Relaxed structures from a DFT study of CO adsorbed on α-cristobalite SiO2(101) with 4.9 NH2 per nm²

They can include metastable forms and reference structures, such as a clean host or a free molecule. Learned potentials proposed many of the starting structures, and made any amorphous part.

A slab (CH24N8O57Si32), relaxed in r2SCAN+rVV10 with the first 40 atoms held:
122
Lattice="12.8567 0 0 -2.0524 12.6918 0 0 0 26" pbc="T T F"
H 7.08 2.814 5
H 3.353 5.987 5
H -0.375 9.16 5
H 8.755 12.333 5
H 1.73 0.184 5.474
H 10.859 3.357 5.474
H 7.132 6.53 5.474
H 3.405 9.703 5.474
O 5.86 1.102 6.332
O 2.133 4.275 6.332
O 11.262 7.448 6.332
O 7.535 10.621 6.332
Si 6.589 2.542 6.355
Si 2.862 5.715 6.355
Si -0.866 8.888 6.355
Si 8.264 12.061 6.355
Si 2.254 0.294 6.843
O 9.267 0.518 6.773
Si 11.383 3.467 6.843
O 5.539 3.691 6.773
Si 7.656 6.64 6.843
O 1.812 6.864 6.773
Si 3.929 9.813 6.843
O 10.941 10.037 6.773
O 0 2.816 6.898
O 9.129 5.989 6.898
O 5.402 9.162 6.898
O 1.675 12.335 6.898
Si 5.232 0.017 7.345
O 2.383 1.84 7.29
Si 1.505 3.19 7.345
O 11.512 5.013 7.29
Si 10.634 6.363 7.345
O 7.785 8.186 7.29
Si 6.907 9.536 7.345
O 4.058 11.358 7.29
O 7.806 2.577 7.414
O 4.078 5.75 7.414
O 0.351 8.923 7.414
O 9.48 12.096 7.414
Si 9.103 1.719 7.851
O 10.409 2.672 7.866
Si 5.376 4.893 7.851
O 6.681 5.845 7.865
Si 1.649 8.065 7.853
O 2.953 9.018 7.865
Si 10.778 11.238 7.851
O -0.773 12.191 7.865
O 5.265 0.651 8.825
O 1.547 3.823 8.825
O 10.668 7 8.824
O 6.94 10.175 8.823
O 8.895 1.157 9.352
O 5.167 4.332 9.352
O 1.449 7.499 9.356
O 10.57 10.676 9.352
Si 4.66 0.416 10.297
O 0.155 2.182 10.329
Si 0.935 3.599 10.295
O 9.288 5.35 10.328
Si 10.063 6.77 10.296
O 5.557 8.516 10.313
Si 6.333 9.937 10.293
O 1.832 11.688 10.328
O 3.633 1.614 10.639
O -0.078 4.808 10.624
O 9.041 7.971 10.636
O 5.308 11.136 10.64
Si 9.459 1.327 10.859
Si 5.734 4.499 10.858
Si 2.005 7.665 10.867
Si -1.725 10.848 10.86
O 10.934 0.685 10.978
O 7.208 3.857 10.973
O 3.481 7.03 11.003
O -0.252 10.203 10.982
O 9.566 2.878 11.307
O 5.838 6.049 11.31
O 2.106 9.218 11.311
O -1.614 12.4 11.303
O 5.856 0.442 11.383
Si 12.453 1.09 11.386
O 2.131 3.618 11.386
Si 8.726 4.262 11.387
O 11.26 6.794 11.381
Si 5.006 7.438 11.391
O 7.528 9.96 11.38
Si 1.269 10.602 11.388
Si 3.437 2.744 11.79
Si -0.299 5.916 11.795
Si 8.836 9.095 11.792
Si 5.111 12.265 11.792
O 8.468 0.532 11.867
O 4.746 3.696 11.863
O 1.017 6.867 11.877
O 10.139 10.059 11.869
N -0.198 1.754 12.947
N 8.925 4.927 12.947
N 5.242 8.126 12.935
N 1.481 11.265 12.949
H 5.073 9.123 13.043
H -0.419 2.741 13.062
H 8.735 5.92 13.064
H 1.275 12.254 13.068
N 3.176 2.022 13.311
N -0.593 5.166 13.29
N 8.584 8.351 13.306
N 4.862 11.523 13.308
H 2.209 1.94 13.604
H 11.296 5.112 13.581
H 7.61 8.26 13.574
H 3.888 11.419 13.574
H 12.298 1.23 13.731
H 8.555 4.412 13.732
H 4.892 7.626 13.737
H 1.119 10.743 13.734
H 3.798 2.212 14.079
H 0.056 5.251 14.054
O 3.616 5.613 14.084
H 9.163 8.619 14.085
H 5.429 11.812 14.089
C 2.552 5.308 14.29

A slab (CH24N8O57Si32), relaxed in r2SCAN+rVV10 with the first 40 atoms held:
122
Lattice="12.8567 0 0 -2.0524 12.6918 0 0 0 26" pbc="T T F"
H 7.08 2.814 5
H 3.353 5.987 5
H -0.375 9.16 5
H 8.755 12.333 5
H 1.73 0.184 5.474
H 10.859 3.357 5.474
H 7.132 6.53 5.474
H 3.405 9.703 5.474
O 5.86 1.102 6.332
O 2.133 4.275 6.332
O 11.262 7.448 6.332
O 7.535 10.621 6.332
Si 6.589 2.542 6.355
Si 2.862 5.715 6.355
Si -0.866 8.888 6.355
Si 8.264 12.061 6.355
Si 2.254 0.294 6.843
O 9.267 0.518 6.773
Si 11.383 3.467 6.843
O 5.539 3.691 6.773
Si 7.656 6.64 6.843
O 1.812 6.864 6.773
Si 3.929 9.813 6.843
O 10.941 10.037 6.773
O 0 2.816 6.898
O 9.129 5.989 6.898
O 5.402 9.162 6.898
O 1.675 12.335 6.898
Si 5.232 0.017 7.345
O 2.383 1.84 7.29
Si 1.505 3.19 7.345
O 11.512 5.013 7.29
Si 10.634 6.363 7.345
O 7.785 8.186 7.29
Si 6.907 9.536 7.345
O 4.058 11.358 7.29
O 7.806 2.577 7.414
O 4.078 5.75 7.414
O 0.351 8.923 7.414
O 9.48 12.096 7.414
Si 9.104 1.718 7.853
O 10.408 2.673 7.866
Si 5.375 4.892 7.851
O 6.681 5.845 7.865
Si 1.649 8.065 7.851
O 2.954 9.018 7.865
Si 10.778 11.239 7.851
O -0.773 12.191 7.865
O 5.266 0.653 8.824
O 1.538 3.829 8.823
O 10.666 6.998 8.825
O 6.949 10.169 8.825
O 8.905 1.153 9.356
O 5.168 4.33 9.352
O 1.441 7.503 9.352
O 10.569 10.677 9.352
Si 4.661 0.424 10.296
O 0.153 2.172 10.314
Si 0.93 3.592 10.293
O 9.286 5.344 10.328
Si 10.061 6.764 10.297
O 5.556 8.529 10.33
Si 6.337 9.946 10.295
O 1.832 11.697 10.329
O 3.639 1.627 10.635
O -0.095 4.791 10.639
O 9.035 7.962 10.64
O 5.324 11.156 10.622
Si 9.46 1.32 10.867
Si 5.73 4.502 10.859
Si 2.005 7.673 10.859
Si -1.721 10.845 10.858
O 10.935 0.684 11.005
O 7.202 3.857 10.982
O 3.479 7.031 10.978
O -0.247 10.202 10.974
O 9.561 2.873 11.31
O 5.841 6.055 11.302
O 2.112 9.225 11.306
O -1.615 12.396 11.308
O 5.856 0.448 11.382
Si 12.461 1.092 11.39
O 2.125 3.615 11.38
Si 8.723 4.257 11.388
O 11.258 6.789 11.383
Si 4.998 7.436 11.386
O 7.532 9.965 11.387
Si 1.27 10.608 11.387
Si 3.434 2.75 11.792
Si -0.292 5.92 11.792
Si 8.838 9.092 11.791
Si 5.103 12.263 11.795
O 8.471 0.522 11.877
O 4.736 3.714 11.869
O 1.013 6.879 11.868
O 10.147 10.045 11.864
N -0.157 1.777 12.935
N 8.935 4.92 12.949
N 5.205 8.099 12.948
N 1.469 11.272 12.947
H -0.33 2.773 13.047
H 8.73 5.909 13.068
H 4.982 9.085 13.063
H 1.279 12.265 13.065
N 3.183 2.005 13.305
N -0.541 5.178 13.308
N 8.578 8.37 13.312
N 4.812 11.511 13.289
H 2.208 1.914 13.573
H 11.342 5.075 13.573
H 7.611 8.287 13.604
H 3.845 11.459 13.585
H 12.355 1.273 13.738
H 8.572 4.399 13.733
H 4.845 7.574 13.731
H 1.099 10.756 13.732
H 3.761 2.274 14.085
H 0.026 5.466 14.089
H 9.2 8.561 14.08
H 5.465 11.592 14.05
O 9.027 11.941 14.127
C 7.955 11.648 14.312

A slab (CH24N8O57Si32), relaxed in r2SCAN+rVV10 with the first 40 atoms held:
122
Lattice="12.8567 0 0 -2.0524 12.6918 0 0 0 26" pbc="T T F"
H 7.08 2.814 5
H 3.353 5.987 5
H -0.375 9.16 5
H 8.755 12.333 5
H 1.73 0.184 5.474
H 10.859 3.357 5.474
H 7.132 6.53 5.474
H 3.405 9.703 5.474
O 5.86 1.102 6.332
O 2.133 4.275 6.332
O 11.262 7.448 6.332
O 7.535 10.621 6.332
Si 6.589 2.542 6.355
Si 2.862 5.715 6.355
Si -0.866 8.888 6.355
Si 8.264 12.061 6.355
Si 2.254 0.294 6.843
O 9.267 0.518 6.773
Si 11.383 3.467 6.843
O 5.539 3.691 6.773
Si 7.656 6.64 6.843
O 1.812 6.864 6.773
Si 3.929 9.813 6.843
O 10.941 10.037 6.773
O 0 2.816 6.898
O 9.129 5.989 6.898
O 5.402 9.162 6.898
O 1.675 12.335 6.898
Si 5.232 0.017 7.345
O 2.383 1.84 7.29
Si 1.505 3.19 7.345
O 11.512 5.013 7.29
Si 10.634 6.363 7.345
O 7.785 8.186 7.29
Si 6.907 9.536 7.345
O 4.058 11.358 7.29
O 7.806 2.577 7.414
O 4.078 5.75 7.414
O 0.351 8.923 7.414
O 9.48 12.096 7.414
Si 9.103 1.719 7.852
O 10.409 2.672 7.866
Si 5.376 4.892 7.853
O 6.68 5.846 7.865
Si 1.648 8.065 7.851
O 2.954 9.018 7.865
Si 10.778 11.238 7.851
O -0.774 12.191 7.865
O 5.27 0.651 8.826
O 1.536 3.828 8.823
O 10.667 7.008 8.821
O 6.947 10.169 8.824
O 8.896 1.159 9.355
O 5.176 4.328 9.356
O 1.441 7.502 9.352
O 10.571 10.676 9.352
Si 4.657 0.427 10.296
O 0.149 2.184 10.331
Si 0.929 3.603 10.295
O 9.28 5.352 10.308
Si 10.057 6.772 10.29
O 5.549 8.529 10.329
Si 6.334 9.944 10.293
O 1.82 11.705 10.328
O 3.643 1.637 10.628
O -0.092 4.806 10.633
O 9.033 7.972 10.636
O 5.317 11.155 10.617
Si 9.454 1.336 10.864
Si 5.731 4.502 10.867
Si 2 7.678 10.861
Si -1.726 10.85 10.86
O 10.926 0.69 10.992
O 7.206 3.866 11.008
O 3.473 7.034 10.989
O -0.253 10.207 10.987
O 9.565 2.888 11.304
O 5.832 6.056 11.305
O 2.11 9.231 11.299
O -1.62 12.403 11.302
O 5.85 0.442 11.389
Si 12.448 1.094 11.391
O 2.129 3.628 11.376
Si 8.733 4.277 11.39
O 11.251 6.794 11.378
Si 4.993 7.439 11.39
O 7.526 9.967 11.384
Si 1.268 10.613 11.389
Si 3.429 2.753 11.791
Si -0.298 5.928 11.791
Si 8.834 9.098 11.792
Si 5.108 12.264 11.784
O 8.456 0.546 11.873
O 4.74 3.707 11.879
O 1.004 6.892 11.871
O 10.137 10.06 11.869
N 8.973 4.963 12.934
N 5.211 8.101 12.95
N 1.485 11.274 12.949
N -0.192 1.755 12.951
H 8.816 5.963 13.04
H -0.382 2.748 13.071
H 5.023 9.094 13.069
H 1.286 12.264 13.07
N 3.144 1.997 13.291
N -0.55 5.178 13.302
N 8.587 8.354 13.307
N 4.86 11.498 13.287
H 2.165 1.917 13.545
H 11.33 5.077 13.561
H 7.614 8.244 13.571
H 3.888 11.427 13.571
H 12.296 1.239 13.737
H 8.58 4.463 13.718
H 4.843 7.585 13.736
H 1.126 10.752 13.735
H 3.724 2.213 14.085
H 0.014 5.463 14.086
H 9.152 8.643 14.089
H 5.456 11.737 14.064
C 7.036 2.514 14.172
O 6.163 1.856 14.442

A slab (CH24N8O57Si32), relaxed in r2SCAN+rVV10 with the first 40 atoms held:
122
Lattice="12.8567 0 0 -2.0524 12.6918 0 0 0 26" pbc="T T F"
H 7.08 2.814 5
H 3.353 5.987 5
H -0.375 9.16 5
H 8.755 12.333 5
H 1.73 0.184 5.474
H 10.859 3.357 5.474
H 7.132 6.53 5.474
H 3.405 9.703 5.474
O 5.86 1.102 6.332
O 2.133 4.275 6.332
O 11.262 7.448 6.332
O 7.535 10.621 6.332
Si 6.589 2.542 6.355
Si 2.862 5.715 6.355
Si -0.866 8.888 6.355
Si 8.264 12.061 6.355
Si 2.254 0.294 6.843
O 9.267 0.518 6.773
Si 11.383 3.467 6.843
O 5.539 3.691 6.773
Si 7.656 6.64 6.843
O 1.812 6.864 6.773
Si 3.929 9.813 6.843
O 10.941 10.037 6.773
O 0 2.816 6.898
O 9.129 5.989 6.898
O 5.402 9.162 6.898
O 1.675 12.335 6.898
Si 5.232 0.017 7.345
O 2.383 1.84 7.29
Si 1.505 3.19 7.345
O 11.512 5.013 7.29
Si 10.634 6.363 7.345
O 7.785 8.186 7.29
Si 6.907 9.536 7.345
O 4.058 11.358 7.29
O 7.806 2.577 7.414
O 4.078 5.75 7.414
O 0.351 8.923 7.414
O 9.48 12.096 7.414
Si 9.104 1.718 7.853
O 10.408 2.673 7.866
Si 5.375 4.892 7.851
O 6.681 5.845 7.865
Si 1.649 8.065 7.851
O 2.954 9.018 7.865
Si 10.778 11.238 7.852
O -0.773 12.19 7.865
O 5.264 0.653 8.824
O 1.538 3.834 8.821
O 10.675 6.996 8.824
O 6.945 10.17 8.826
O 8.905 1.154 9.356
O 5.168 4.329 9.352
O 1.441 7.503 9.352
O 10.571 10.679 9.355
Si 4.656 0.428 10.296
O 0.152 2.178 10.308
Si 0.928 3.599 10.29
O 9.277 5.356 10.329
Si 10.062 6.771 10.293
O 5.548 8.531 10.328
Si 6.332 9.946 10.296
O 1.824 11.702 10.332
O 3.636 1.631 10.634
O -0.097 4.798 10.637
O 9.045 7.982 10.614
O 5.319 11.156 10.627
Si 9.459 1.329 10.867
Si 5.728 4.504 10.86
Si 2.001 7.676 10.86
Si -1.728 10.854 10.864
O 10.934 0.692 11.009
O 7.2 3.861 10.987
O 3.474 7.034 10.987
O -0.256 10.207 10.992
O 9.56 2.883 11.304
O 5.838 6.058 11.299
O 2.107 9.229 11.302
O -1.617 12.405 11.306
O 5.856 0.452 11.379
Si 12.461 1.103 11.391
O 2.123 3.621 11.377
Si 8.721 4.266 11.389
O 11.253 6.794 11.384
Si 4.995 7.439 11.388
O 7.525 9.96 11.389
Si 1.266 10.612 11.391
Si 3.43 2.755 11.791
Si -0.296 5.925 11.792
Si 8.835 9.09 11.783
Si 5.105 12.271 11.791
O 8.468 0.534 11.878
O 4.733 3.718 11.871
O 1.008 6.886 11.869
O 10.131 10.064 11.873
N -0.154 1.788 12.935
N 8.938 4.927 12.949
N 5.212 8.1 12.948
H -0.314 2.787 13.043
N 1.482 11.273 12.951
H 8.751 5.92 13.068
H 5.013 9.09 13.069
H 1.293 12.266 13.072
N 3.177 2.006 13.302
N -0.543 5.181 13.307
N 8.586 8.32 13.285
N 4.824 11.515 13.292
H 2.2 1.905 13.56
H 11.339 5.07 13.569
H 7.614 8.247 13.566
H 3.847 11.438 13.554
H 12.319 1.285 13.721
H 8.57 4.411 13.735
H 4.852 7.579 13.734
H 1.113 10.757 13.737
H 3.739 2.294 14.087
H 0.019 5.474 14.089
H 9.18 8.558 14.063
H 5.413 11.719 14.081
C 8.737 12.018 14.194
O 7.858 11.362 14.448

A slab (CH24N8O57Si32), relaxed in r2SCAN+rVV10 with the first 40 atoms held:
122
Lattice="12.8567 0 0 -2.0524 12.6918 0 0 0 26" pbc="T T F"
H 7.08 2.814 5
H 3.353 5.987 5
H -0.375 9.16 5
H 8.755 12.333 5
H 1.73 0.184 5.474
H 10.859 3.357 5.474
H 7.132 6.53 5.474
H 3.405 9.703 5.474
O 5.86 1.102 6.332
O 2.133 4.275 6.332
O 11.262 7.448 6.332
O 7.535 10.621 6.332
Si 6.589 2.542 6.355
Si 2.862 5.715 6.355
Si -0.866 8.888 6.355
Si 8.264 12.061 6.355
Si 2.254 0.294 6.843
O 9.267 0.518 6.773
Si 11.383 3.467 6.843
O 5.539 3.691 6.773
Si 7.656 6.64 6.843
O 1.812 6.864 6.773
Si 3.929 9.813 6.843
O 10.941 10.037 6.773
O 0 2.816 6.898
O 9.129 5.989 6.898
O 5.402 9.162 6.898
O 1.675 12.335 6.898
Si 5.232 0.017 7.345
O 2.383 1.84 7.29
Si 1.505 3.19 7.345
O 11.512 5.013 7.29
Si 10.634 6.363 7.345
O 7.785 8.186 7.29
Si 6.907 9.536 7.345
O 4.058 11.358 7.29
O 7.806 2.577 7.414
O 4.078 5.75 7.414
O 0.351 8.923 7.414
O 9.48 12.096 7.414
Si 9.105 1.72 7.848
Si 5.376 4.89 7.85
Si 1.646 8.067 7.845
Si 10.778 11.239 7.848
O 10.408 2.674 7.864
O 6.677 5.849 7.865
O 2.955 9.014 7.869
O -0.772 12.19 7.865
O 5.278 0.648 8.826
O 1.553 3.834 8.82
O 10.672 7.003 8.822
O 6.925 10.137 8.848
O 8.909 1.143 9.341
O 5.18 4.303 9.341
O 1.412 7.504 9.343
O 10.575 10.67 9.345
Si 4.697 0.417 10.307
O 0.194 2.163 10.309
Si 0.96 3.586 10.296
O 9.281 5.358 10.316
Si 10.07 6.768 10.296
Si 6.366 9.939 10.349
O 5.568 8.525 10.421
O 1.906 11.666 10.351
O 3.647 1.595 10.643
O -0.073 4.775 10.645
O 9.062 7.976 10.648
O 5.367 11.147 10.72
Si 9.504 1.33 10.835
Si 5.764 4.457 10.843
Si 1.979 7.642 10.843
Si -1.694 10.844 10.841
O 10.973 0.671 10.939
O 3.46 7.002 10.929
O -0.218 10.193 10.935
O 7.238 3.823 10.959
O 9.63 2.888 11.248
O 5.869 6.025 11.252
O 2.118 9.188 11.328
O -1.568 12.394 11.281
O 5.894 0.473 11.386
Si 12.487 1.077 11.368
O 2.16 3.607 11.378
Si 8.755 4.246 11.37
O 11.271 6.77 11.376
Si 4.975 7.359 11.364
O 7.564 9.931 11.434
Si 1.286 10.591 11.384
Si 3.459 2.728 11.796
Si -0.293 5.893 11.802
Si 8.896 9.083 11.83
Si 5.15 12.32 11.838
O 8.52 0.569 11.862
O 4.771 3.681 11.857
O 1.014 6.857 11.872
O 10.188 10.063 11.866
N -0.174 1.734 12.93
N 8.959 4.885 12.937
N 1.462 11.223 12.963
H -0.371 2.724 13.056
H 8.767 5.874 13.075
H 3.224 8.932 13.068
H 1.382 12.232 13.072
C 5.015 7.91 13.197
N 3.216 1.988 13.311
N -0.547 5.156 13.315
N 8.758 8.351 13.348
N 4.854 11.78 13.415
H 2.246 1.893 13.59
H 11.338 5.062 13.588
H 3.915 11.448 13.594
H 12.317 1.211 13.713
H 8.584 4.358 13.713
H 7.837 8.094 13.693
N 3.941 8.571 13.683
H 0.952 10.769 13.709
O 5.983 7.644 13.915
H 5.541 11.209 13.882
H 3.801 2.261 14.085
H 0.039 5.411 14.094
H 9.38 8.633 14.087
H 3.983 8.914 14.632
